First-principles data

Task: estimate the r2SCAN result for monoclinic Cu2ZnSiTe3S (space group Cm, no. 8).
Answer: formation energy -0.31 eV per atom